Simulation summary

When In5PSb4 (R3m) is calculated with DFT (PBE), the formation energy per atom is -0.11 eV per atom.
We ran DFT (PBEsol) on Ge2HfO8Zr (P2) (-0.5% equibiaxial strain in (100)) and found that its strain energy Es is 0.402 meV atom⁻¹ and its ⟨σ∥⟩ (tension positive) is -1.048 GPa.
When brucite-type CoH2O2 (-1.6% equibiaxial strain in (0001)) is calculated with optB88-vdW, the calculated electronic band gap is 0.00 eV.
We ran DFT (PBEsol) on Ge2Pt2Th (P4/nmm) (-1% equibiaxial strain in (001)) and found that its DOS near EF (about ±0.2 eV) is 0.406 states/eV per atom and its ⟨σ∥⟩ (tension positive) is -1.452 GPa.